{"compound": "free-standing (001) slab of polar orthorhombic (Pca21) ZrO2 with 6 cation layers", "system": "polar axis [001], 1×2 slab with 2 OH⁻ added to the positively poled face and 2 H⁺ to the negatively poled face, 2 Zr replaced by La and 1 O removed per 53 Å² cell, La in the outermost cation layer of the negatively poled face", "method": "r2SCAN+rVV10", "remark": "not checked against measurements", "solution energy (hexagonal La2O3 consumed, monoclinic ZrO2 formed) [eV per La]": -0.724}